{"compound": "AsGa", "system": "substitutional chlorine on the arsenic site, q = +2", "method": "DFT-r2SCAN", "remark": "rough, as a distortion around the defect is nearly unstable", "radial force constant k_r between Cl and each of its 4 nearest Ga neighbours [eV/Å²]": -0.6}